Hf₂TiSiO₈ (Cmm2), neutral V_O defect (site 2 of 4), 24-atom cell, from the pure elements
functional: PBE
energy of formation: 5.6 eV

InBF₄ (Pnma), neutral V_F defect (site 2 of 3), 24-atom cell, from the pure elements
functional: WC
energy of formation: 6.1 eV